Computed values

formula, case, theory, remark, isotropic ¹⁷O hyperfine constant A_iso [MHz], anisotropic part b of the ¹⁷O hyperfine interaction (A∥ = a_iso + 2b) [MHz], nuclear quadrupole coupling constant of ¹⁷O [MHz], atomic spin population (Voronoi partitioning) [electrons]
corundum (Al2O3), "defect pair of a magnesium atom occupying an aluminum lattice site and a zinc atom occupying an aluminum lattice site (Mg(Al)–Zn(Al)), charge -1, spin 1/2, about C1 symmetry, nucleus: O with 3 Al at 1.82 to 1.92 Å and 1 Zn at 1.95 Å, 2.66 Å from the atom with the most spin", DD-PBE0 on HSE06 geometries, "HSE06, which gave the structure, may spread the hole too far", -7.97, -7.33, 2.54, 0.038